DFT results

Formula & Space group & Case & Theory & Remark & Result \\
\hline
surface-hydroxylated m-HfO₂(1̄11) (2.3 OH_t and 2.3 OH_br per nm²) & - & N atom (bonded to 2 C and Sn; N-C 1.44 to 1.45 Å, N-Sn 2.08 Å) of intact adsorbed Sn(NMe2)4, adsorbate coverage of 0.76 per nm² & r2SCAN ΔSCF on r2SCAN+rVV10 geometries & not checked against measurements; at best metastable, as a reacted form is lower & N 1s CLS w.r.t. N coordinated to 2 C and 1 Sn in a free Sn(NMe2)4 molecule -1.05 eV; initial-state component of the N 1s chemical shift with respect to N with one Sn and 2 C neighbours in tetrakis(dimethylamido)tin(IV) vapour -0.16 eV; final-state contribution to the N 1s core-level shift vs. N bonded to 2 C and Sn in gas-phase Sn(NMe2)4 -0.89 eV \\
RP-phase Sr₅Ti₄O₁₃ with 1 Zr_Ti per 2 f.u. & - & relaxed to zero stress, space group C2, axes of the undistorted Ruddlesden-Popper cell, a ≤ b & r2SCAN+rVV10 & not checked against measurements; functionals disagree on whether it's polar; includes local shifts around the defects & average a-axis polar displacement of titanium atoms 0.000 Å; mean Ti polar displacement along the b axis 0.000 Å; mean polar off-centring of titanium along the c axis 0.004 Å; ionic polarization calculated from formal charges 0.8 μC/cm2 \\
(111) CdF₂ & - & reaction Cd* + 2 F* + Ga(NMe2)3(g) → Cd vacancy + CdF(NMe2)(g) + GaF(NMe2)2(g) at a top Cd atom (originally bonded to 7 F), periodic surface cell, 1.50 nm² in area & RPBE//r2SCAN+rVV10 & r2SCAN+rVV10 missed its lab check on which materials etch & overall ΔE per removed atom 2.14 eV \\
SiMe3(NHSiMe3) adsorbed on a free monolayer of WS2 & - & coverage 0.72 × 10¹⁴ cm⁻², molecular state & r2SCAN+rVV10 & - & surface deformation energy 0.00 eV; E_def(adsorbate) 0.04 eV; interaction energy of the deformed adsorbate and surface -0.55 eV; adsorption energy contribution from nonlocal vdW correlation -0.47 eV \\
a Ga vacancy near the interface of pseudomorphic In0.5Ga0.5As on InP(001) & - & 2.3 Å into the In0.5Ga0.5As from interface 1, at a site bonded to 4 As & HSE06 hybrid DFT & one site in one model; one charge is only metastable; the defect moves or rebonds away from this site; not converged with the cell's size; this method missed its lab check; includes rebonding & mass-weighted distortion ΔQ (+1/-2) 20.9 amu^½ Å \\
Al1 Ga3 P4 & #215 & iridium substituting for aluminum, chemically ordered alloy, elemental reservoirs (Δμi = 0 for all species) & r2SCAN with HSE06 band edges & not checked against measurements & formation energy for EF in the middle of the band gap 2.55 eV; most stable charge state with the Fermi level at midgap -1 e \\
zinc-blende gallium(III) phosphide & - & antisite phosphorus on the gallium sublattice, charge -1, spin 1/2, about C3v symmetry, nucleus: P with 3 P at 2.29 to 2.30 Å, part of the defect and with the most spin & PBEsol on HSE06 geometries & - & Voronoi atomic spin population ρ 0.266 electrons \\
H-terminated 3C-SiC(001)-(2×1) & - & reaction SiH2Cl2(g) + H* → SiH2Cl* + HCl(g) (exchange with a surface group; the two bonds swap partners) at a surface Si atom, slab model with a 1.52 nm² lateral cell & transition-state theory on rev-vdW-DF2//r2SCAN+rVV10 & not checked against measurements & lg(r/s⁻¹) per free surface site, gas → TS, 1 Torr, 1100 °C -5.7; lg(r/s⁻¹) per free surface site, gas → TS, 1 Torr, 1350 °C -4.3; lg(r/s⁻¹) per free surface site, gas → TS, 1 Torr, 1600 °C -3.3 \\
interstitial H near the interface of ZrO₂/SiO₂ on Si(001) & - & 0.7 Å into the amorphous SiO2 from interface 1, the upper (001) face of Si against SiO2, bonded to 2 Si at charge +1, bonded to 1 Zr at charge -1 & HSE06 hybrid DFT & one site in one model; one charge is only metastable; its rebonding leaves an atom further out short of a bond; its depth differs with its charge; this method missed its lab check & ε(0/-1) − E_VBM, Si -0.52 eV; CTL (0/-1) depth below the Si CBM 1.64 eV; (0/-1) charge transition level above the a-SiO₂ VBM 3.39 eV; (0/-1) charge transition level below the CBM of amorphous SiO₂ 4.08 eV; (0/-1) charge transition level above the a-ZrO₂ VBM 2.57 eV; (0/-1) charge transition level below the CBM of amorphous ZrO₂ 2.49 eV \\
diamond cubic elemental silicon & #227 & substitutional potassium atom, neutral, off-center K, 1 unpaired electron, defect concentration 1×10²⁰ cm⁻³ & PBEsol (partly with r2SCAN force constants) + T-matrix and Boltzmann transport & the same calculation in r2SCAN missed its lab check; leaves out scattering by the defect's spin or reorientation; from a small supercell, whose images affect the defect strongly; rough, as an atom is too loosely held to be harmonic; rough, as it relaxed to another structure than r2SCAN's; that move may be an artifact of one k-point; sensitive to a small gap between the defect's levels & LTC at 300 K with the defect modelled solely by its mass difference ΔM 124 W/mK; lattice thermal conductivity at 300 K with defect scattering from force-constant changes only 38.7 W/mK \\
amorphous multicomponent oxide with In, Ga and Zn cations in a mole ratio of 2:1:3 & - & In atom (with a share of the trapped electrons; neighbours O at 2.06, 2.09, 2.14 and 2.24 Å; nearest metal Zn at 3.13 Å; 2.09 Å from the defect) at an O vacancy (charge 0; the missing O was bonded to 3 In and 1 Zn; nearest metals Zn at 1.9 Å, In at 1.9 Å, In at 2.1 Å, In at 2.3 Å and Ga at 3.3 Å) & LAK on r2SCAN geometries & such values missed their lab check, which had only other elements; a learned potential made the glass; the sign means little, as η is near 1 & QCC C_Q for In-115 152 MHz; asymmetry parameter η of the electric field gradient tensor 0.90 \\
amorphous multicomponent oxide with In, Ga and Zn cations in a mole ratio of 1:1:2 & - & In atom (neighbours O at 2.08, 2.12, 2.16 and 2.19 Å; nearest metal Zn at 3.30 Å; 2.06 Å from the defect) at an O vacancy with one H 4.3 Å away (charge 0; as H on metal; the missing O was bonded to 2 In and 2 Zn; the metals nearest to the vacant site are Zn at 1.9 Å, In at 2.1 Å, Zn at 2.2 Å, Zn at 2.6 Å and Zn at 3.2 Å) & LAK on r2SCAN geometries & not checked against measurements; a learned potential made the glass; it may ionize in a larger cell; the isotropic part lacks core polarization; this form is never the stable one in HSE06 & isotropic hyperfine constant A_iso of ¹¹⁵In 1248 MHz; ¹¹⁵In hyperfine interaction along the principal axis of weakest coupling 1214 MHz; ¹¹⁵In hyperfine interaction along the principal axis of second-strongest coupling 1215 MHz; ¹¹⁵In HFCC (largest-magnitude principal component) 1315 MHz \\
amorphous multicomponent oxide with In, Ga and Zn cations in a mole ratio of 2:1:2 & - & O atom (bonded to 1 In and 3 Zn; 3.63 Å from the defect) at interstitial H (charge +1; as a hydroxyl; nearest metals Zn at 2.5 Å, In at 2.6 Å, In at 2.7 Å, Zn at 2.9 Å and In at 3.1 Å) & LAK on r2SCAN geometries & such values missed their lab check; a learned potential made the glass & ¹⁷O C_Q -3.33 MHz \\
the reaction AlH3(N(CH3)3)* → AlH2(N(CH3)3)* + H* on Al-terminated RuAl(100) precovered with 3.1 (Cp) per nm² & - & 1.61 nm² cell & harmonic transition-state theory on r2SCAN+rVV10//rev-vdW-DF2 & the same calculation in rev-vdW-DF2 missed its lab check on clean surfaces' barriers; may be too fast, as any rise to the separated fragments isn't counted & base-10 logarithm of the forward reaction rate constant in s⁻¹ at 200 °C 0.2; base-10 logarithm of the forward reaction rate constant in s⁻¹ at 300 °C 2.6; base-10 logarithm of the forward reaction rate constant in s⁻¹ at 400 °C 4.3; log10 of the probability of reaction per impinging gas molecule at 300 °C, provided the layer does not block it -4.8 \\
a shorted capacitor of wurtzite ZnO (0001) between IrAl(110) electrodes & - & 8 cation planes thick, CsCl-type IrAl strained to fit the film, abrupt single-domain model & r2SCAN+rVV10 & not checked against measurements; the electrode is strained by up to 6.5%; an electrode reconstructed; a band edge is near the Fermi level in r2SCAN+rVV10, so carriers may spill into the film & polarisation perpendicular to the film for its central atomic structure at E = 0, relative to the h-BN-like layered phase 86.1 μC/cm2; electric displacement at the centre of the film 87.0 μC/cm2 \\
the reaction Rh(MeCp)(chd)* → Rh(cyclo[C(CH2)CHCHCHCH])(chd)* + H* on Rh(211) & - & chd: 1,3-cyclohexadiene & rev-vdW-DF2 & this method missed its lab check; an adsorbate's ring lies on the surface, and has nearly left its metal & forward activation barrier from the adsorbed reactant 0.46 eV \\
Ga replacing Al near the interface between an Al₂O₃ overlayer and Al₀.₂₅Ga₀.₇₅N(0001) & - & interface 2, Al₀.₂₅Ga₀.₇₅N (0001̄) (N face)/amorphous Al₂O₃, d = 0.9 Å into the Al₂O₃, site bonded to 1 N + 3 O atoms & HISS & one site in one model; shallow levels aren't counted & lowest-energy charge state over the entire Al₀.₂₅Ga₀.₇₅N bandgap 0.00 e \\
the aqueous cleavage of the Si-O bond of Si(OH)3-OH by H3PO4 & - & 2 further explicit waters, etchant at 1 mol/L, an alternative to the lowest path found, associative path & LC-ωPBE-D3(BJ)/SMD//B3LYP-D4 & this method missed its lab check & Gibbs free energy barrier at 25 °C (largest rise from the reactants or any preceding minimum) 51.3 kJ mol⁻¹ \\
amorphous In-Ga-Zn oxide (In:Ga:Zn = 1:3:6) & - & O atom (bonded to 4 Zn; 3.60 Å from the defect) at an O vacancy (charge +2; the missing O was bonded to 1 Ga and 3 Zn; nearest metals Zn at 2.0 Å, Zn at 2.1 Å, Zn at 2.1 Å, Ga at 2.5 Å and Zn at 3.2 Å) & LAK on r2SCAN geometries & such values missed their lab check; a learned potential made the glass; the sign means little, as η is near 1 & ¹⁷O C_Q -1.77 MHz \\
monoclinic ZrO2 & P21/c & Ba on Zr's site, charge -1, spin 1/2, about C1 symmetry, nucleus: O with 1 O at 2.05 Å and 4 Zr at 2.14 to 2.74 Å, with the most spin & HSE06 hybrid DFT & this charge is never the stable one & ¹⁷O principal hyperfine coupling constant (smallest in magnitude) 0.39 MHz; ¹⁷O A-tensor eigenvalue of intermediate magnitude -1.16 MHz; largest-magnitude principal value of the ¹⁷O hyperfine tensor -254 MHz; core spin-polarisation contribution to A_iso(¹⁷O) 73.1 MHz \\
wurtzite gallium(III) nitride & #186 & boron substituting for gallium complexed with manganese substituting for gallium, charge 0, spin 2, about C1 symmetry, nucleus: Ga with 4 N at 1.95 to 1.96 Å, 3.18 Å from the atom with the most spin & HSE06 hybrid DFT & - & Voronoi atomic spin population ρ 0.007 electrons; s contribution to the site's PAW-sphere spin magnetisation 0.003 electrons; Np↑ − Np↓ in the atom's PAW sphere 0.003 electrons; d-projected spin magnetization within the atom's PAW sphere 0.001 electrons \\
AlN(101̄0) passivated with one NH₂ group on every outermost Al and one H atom on every outermost N & - & band of the N-H stretch of hydrogen-bonded NH2 bonded to Al (one mode per cell) at the reacting site before the step N-H* + N-Hf(NH2)3* → (N)2Hf(NH2)2* + NH3 (earlier: HfCl4 binds at N-H and loses Cl as HCl, then NH3 replaces the grafted group's Cl with NH2, releasing HCl (three times)), computational cell 0.9 nm² in area & r2SCAN+rVV10 & not checked against measurements & out-of-plane IR intensity per cell 0.5 km/mol \\
As-site vacancy near the interface of Al₂O₃ atop As-terminated In₀.₅Ga₀.₅As(001) & - & distance into In₀.₅Ga₀.₅As from interface 1 of 9.7 Å, interface 1 being the upper (001) face of In₀.₅Ga₀.₅As with As termination, against Al₂O₃, neighbours 2 Ga + 2 In & HISS & one site in one model; one charge is only metastable; the same calculation in HSE06 missed its lab check & thermodynamic charge transition level ε(+3/+1) referenced to the In₀.₅Ga₀.₅As valence band maximum -0.14 eV; thermodynamic charge transition level ε(+2/+1) referenced to the In₀.₅Ga₀.₅As valence band maximum -0.42 eV; thermodynamic charge transition level ε(+1/0) referenced to the In₀.₅Ga₀.₅As valence band maximum 0.97 eV \\
MgAl2O4 spinel & Fd-3m & interstitial Ar & r2SCAN with HSE06 band edges & a lower state may be missing; the carriers may be the host's own; a further charge may be stable & highest thermodynamically stable charge state 2 e; q_min (lowest stable charge state) 0.00 e \\